Calculated properties

Crystal & Case & Method & Remark & Result \\
\hline
clean (111) surface of iridium & Cl atom (bonded to Si, and to Ir of the surface) of intact adsorbed SiMe3Cl, adsorbed at a surface density of 0.98 × 10¹⁴ per cm² & RPBE ΔSCF on r2SCAN+rVV10 geometries & its lab check passed, but had no case like this; at best metastable, as a reacted form is lower & Fermi-referenced Cl 2p3/2 XPS binding energy calibrated to a single measured peak 199.28 eV \\
copper interstitial in amorphous WO₃ & charge state +2, averaged over cells & DD-PBE0 on r2SCAN geometries & not checked against measurements; a learned potential made the glass; a lower path may be missing & migration energy barrier to a distance of 10 Å, referenced to the lowest site 2.19 eV \\